| Formula | Space group | System | Functional | Formation energy per atom [eV/atom] |
|---|---|---|---|---|
| monoclinic PF₃ | Cm | no spin | r2SCAN+rVV10 | -2.52 |
| orthorhombic ordered Ta₀.₂Nb₀.₈Cd | Amm2 | - | DFT-r2SCAN | 0.04 |
| hexagonal SrAs | P6̄2m | - | DFT-r2SCAN | -1.29 |
| orthorhombic PdO₂ | Pnnm | - | r2SCAN+rVV10 | -0.51 |